DFT results

Task: estimate the PET-OMat-S (machine-learned potential) result for cubic PdAuSb (space group F-43m, #216) (remark: doubtful: the cell is unstable against strain in DFT).
Answer: stiffness matrix element C11 80.16 GPa, stiffness matrix element C12 104.4 GPa and stiffness matrix element C44 -28.63 GPa

Q: What does hybrid DFT (HSE06) give for trigonal ZrHf2CN2 (space group P3m1, #156) (+3% uniaxial strain along [11-20])?
A: The DOS near EF (about ±0.2 eV) is 0.227 states/eV per atom, the strain energy Es is 14.19 meV/atom and the axial stress under uniaxial loading (tensile positive) is 11.98 GPa.

Task: estimate the DFT-PBEsol result for Y3ZnHgIn (space group I4/mmm).
Answer: average volume per atom 24.1 A^3/atom

Q: What does DFT (r2SCAN) give for trigonal Na3Cl2Br (space group P-3m1, #164)?
A: The average volume per atom is 23.2 A^3/atom.

Q: What does r2SCAN+D3(BJ) give for trigonal Sr2TeI2 (space group P-3m1, #164)?
A: The harmonic mean of the directional hole effective masses is 0.700 m_0.

Q: What does PET-MAD-S 1.6 (machine-learned potential) give for In4GaSb3As2 (space group R3m)?
A: The E_form is -0.28 eV atom⁻¹.

Q: What does DFT (LDA) give for rhombohedral Sn2GeSi (space group R3m, #160) (-3% biaxial strain in the (0001) plane)?
A: The strain energy Es is 22.07 meV/atom and the mean biaxial stress (tension positive) is -4.437 GPa.

Q: What does DFT (r2SCAN) give for tetragonal GaIn5Rh4Ru2 (space group I4mm, #107)?
A: The DOS near EF (about ±0.4 eV) is 0.377 states/eV per atom.

Q: What does DFT-PBEsol give for Si2CGe (space group Pmn21) (-1.2% uniaxial strain along [010])?
A: The DOS near EF (about ±0.2 eV) is 0.169 states/eV per atom, the strain energy Es is 1.429 meV/atom and the axial stress under uniaxial loading (tensile positive) is -2.536 GPa.

Task: estimate the DFT-PBEsol result for cubic PtTe2 (space group Fd-3m, #227).
Answer: G_Hill 13.92 GPa, E_Hill 36.51 GPa, stiffness matrix element C11 46.94 GPa, stiffness matrix element C12 25.03 GPa, stiffness matrix element C44 16.33 GPa and ν_VRH 0.312

As measured, SiO2 (alpha, P3121) has a formation enthalpy of -910.94 kJ/mol (298 K).
Task: estimate the PBEsol+D3 result for β-cristobalite SiO2 (space group I-42d, #122) (remark: doubtful: it relaxed to a cell whose proportions differ from the given one's by over 8%).
Answer: E_form -2.75 eV atom⁻¹

Task: estimate the rVV10 result for orthorhombic TiS3 (space group Cmcm, #63) (+1.5% biaxial strain in the (010) plane).
Answer: lowest ω_opt(Γ) (< 0 if imaginary) 66.16 cm^-1